Computed values

We ran SevenNet-l3i5 (machine-learned potential) on a neutral Pt vacancy defect (Vac_Pt) in Rh3Pt (P6_3/mmc, hexagonal) (24-atom supercell, Pt-rich conditions) and found that its defect formation energy is 1.11 eV. When a neutral Sn vacancy defect (Vac_Sn) in Ca2Pd4InSn (P-3m1, trigonal) (32-atom simulation cell, with respect to the elemental phases) is calculated with PET-MAD-S 1.6 (machine-learned potential), the defect formation energy is 2.72 eV. When a neutral Se interstitial (Se_i) in PtSSe (P3m1, trigonal) (36-atom simulation cell, with respect to the elemental phases) is calculated with MACE-MPA-0 (machine-learned potential) (remark: doubtful: it includes the strain energy of another functional's geometry), the defect formation energy is 2.20 eV. When the neutral H interstitial (H_i) in ScHfPt6 (P4/mmm, tetragonal) (32-atom simulation cell, with respect to the elemental phases) is calculated with PET-OMat-S (machine-learned potential), the defect formation energy is 0.40 eV. When a neutral La antisite on the Mg site (La_Mg) in MgLaPtGe2 (I-4m2, tetragonal) (25-atom simulation cell, with respect to the elemental phases) is calculated with AM05 (remark: doubtful: it includes the strain energy of another functional's geometry), the defect formation energy is 1.08 eV. We ran r2SCAN+SOC on a neutral Ga antisite on the La site (Ga_La) in La2PdZn4Ga3 (P-4m2, tetragonal) (30-atom simulation cell, with respect to the elemental phases) (remark: doubtful: it includes the strain energy of another functional's geometry) and found that its defect formation energy is 3.73 eV. When a neutral Pd vacancy defect (Vac_Pd) (next to 4 Cu and 8 Pd) in Pd6CuBi (P4/mmm, tetragonal) (32-atom simulation cell, with respect to the elemental phases) is calculated with r2SCAN+SOC (remark: doubtful: it includes the strain energy of another functional's geometry), the defect formation energy is 1.24 eV. When a neutral Ge antisite on the Sn site (Ge_Sn) (site 1 of 2) in SnSi2Ge3 (Pmm2, orthorhombic) (24-atom simulation cell, with respect to the elemental phases) is calculated with HSE06 (remark: doubtful: it includes the strain energy of another functional's geometry), the defect formation energy is -0.28 eV. When a neutral Pd vacancy (next to 3 Cu, 2 In and 7 Pd) in Pd4CuIn (C2/m) (36-atom cell, from the pure elements) is calculated with PET-MAD-S 1.6 (machine-learned potential), the defect formation energy is 1.24 eV. We ran rVV10 on a neutral W vacancy (next to 3 S and 3 Se) in NbW3S6Se2 (Imm2) (24-atom cell, from the pure elements) and found that its defect formation energy is 4.36 eV. We ran r2SCAN on a neutral Ni antisite on the Ti site (Ni_Ti) in orthorhombic TiNiSi (24-atom simulation cell, with respect to the elemental phases) and found that its defect formation energy is 2.14 eV. When a neutral Te antisite on the Se site (Te_Se) (next to 1 Pd, 2 Pt and 1 Te) in PtPdTe2Se2 (Pc, monoclinic) (24-atom simulation cell, with respect to the elemental phases) is calculated with PBEsol, the defect formation energy is 0.03 eV. We ran LDA on a neutral S antisite on the Zr site (S_Zr) (site 2 of 2) in ZrS2 (C2/m, monoclinic) (36-atom supercell, S-rich conditions) (remark: doubtful: it includes the strain energy of another functional's geometry) and found that its defect formation energy is 1.24 eV. When a neutral In vacancy defect (Vac_In) (site 4 of 6) in ordered In0.75Ga0.125Al0.125N (Cm, monoclinic) (32-atom simulation cell, with respect to the elemental phases) is calculated with r2SCAN+D3(BJ)-ATM (remark: doubtful: it includes the strain energy of another functional's geometry), the defect formation energy is 6.40 eV. We ran SevenNet-0 (machine-learned potential) on a neutral vanadium antisite on the Cr site (next to 8 Cr) in V3Cr5 (Im-3m, cubic) (32-atom supercell, Cr-rich conditions) and found that its defect formation energy is 0.11 eV. We ran PBEsol on a neutral Nb-on-Mo antisite (site 1 of 6) in NbMo11Al4 (Amm2) (32-atom cell, from the pure elements) and found that its defect formation energy is -0.01 eV. When a neutral P vacancy defect (Vac_P) in NaGeP (P6_3mc, hexagonal) (24-atom simulation cell, with respect to the elemental phases) is calculated with LDA (remark: doubtful: it includes the strain energy of another functional's geometry), the defect formation energy is 1.81 eV. When a neutral N interstitial (N_i) in Hf4BN3 (Pm-3m, cubic) (32-atom simulation cell, with respect to the elemental phases) is calculated with r2SCAN, the defect formation energy is 1.74 eV. When the neutral Cu interstitial (Cu_i) in CsRhSe2 (R3m, rhombohedral) (28-atom simulation cell, with respect to the elemental phases) is calculated with HSE06 (remark: doubtful: it includes the strain energy of another functional's geometry), the defect formation energy is 1.91 eV. We ran HSE06 on the neutral N interstitial (N_i) in Pt3Se4 (R-3m, rhombohedral) (28-atom supercell, Se-rich conditions) (remark: doubtful: it includes the strain energy of another functional's geometry) and found that its defect formation energy is 3.90 eV. We ran PBEsol+D3(BJ) on a neutral In vacancy (site 4 of 4) in In4Ga3As7 (P1) (28-atom cell, from the pure elements) (remark: doubtful: it includes the strain energy of another functional's geometry) and found that its defect formation energy is 3.35 eV. When a neutral Sr vacancy defect (Vac_Sr) in Sr3AuIn3Ge2 (P31m, trigonal) (27-atom simulation cell, with respect to the elemental phases) is calculated with r2SCAN (remark: doubtful: it includes the strain energy of another functional's geometry), the defect formation energy is 2.97 eV. We ran rVV10 on a neutral Pt interstitial (Pt_i) in V2Pt3Se5Te5 (P1, triclinic) (30-atom simulation cell, with respect to the elemental phases) and found that its defect formation energy is 0.79 eV. We ran SCAN+rVV10 on a neutral Ti antisite on the Ta site (Ti_Ta) (8-fold site) in MgTiTa2O8 (C2, monoclinic) (24-atom simulation cell, with respect to the elemental phases) (remark: doubtful: it includes the strain energy of another functional's geometry) and found that its defect formation energy is 2.24 eV. We ran HSE06 on the neutral H interstitial (H_i) in PdCu4In (F-43m, cubic) (24-atom simulation cell, with respect to the elemental phases) (remark: doubtful: it includes the strain energy of another functional's geometry) and found that its defect formation energy is 0.45 eV. We ran optPBE-vdW on a neutral Mg vacancy (next to 1 S and 3 Te) in Mg2Zn5STe6 (R3m) (42-atom cell, from the pure elements) (remark: doubtful: it includes the strain energy of another functional's geometry) and found that its defect formation energy is 3.31 eV. When a neutral Si vacancy defect (Vac_Si) in Co5Si3 (P6_3/mcm, hexagonal) (32-atom supercell, Co-rich conditions) is calculated with SevenNet-l3i5 (machine-learned potential), the defect formation energy is 1.30 eV. We ran r2SCAN-L on a neutral Si-on-Co antisite (next to 4 Co and 4 Si) in Co3Si (Fm-3m) (32-atom cell, Co-rich) (remark: doubtful: it includes the strain energy of another functional's geometry) and found that its defect formation energy is 2.71 eV. We ran r2SCAN-L on a neutral Li vacancy in LiTcF6 (Fm-3m) (32-atom cell, from the pure elements) and found that its defect formation energy is 4.57 eV. We ran vdW-DF on a neutral Al antisite on the Rh site (Al_Rh) in TiRh4Zn2Al (P4/mmm, tetragonal) (32-atom simulation cell, with respect to the elemental phases) (remark: doubtful: it includes the strain energy of another functional's geometry) and found that its defect formation energy is 1.72 eV. We ran r2SCAN on a neutral W vacancy defect (Vac_W) (site 3 of 7) in Ta4NbW11 (P-4m2, tetragonal) (32-atom simulation cell, with respect to the elemental phases) and found that its defect formation energy is 5.02 eV. We ran BEEF-vdW on a neutral Al vacancy defect (Vac_Al) (13-fold site) in LaIr2CoAl4 (R-3m, rhombohedral) (32-atom simulation cell, with respect to the elemental phases) and found that its defect formation energy is 3.38 eV.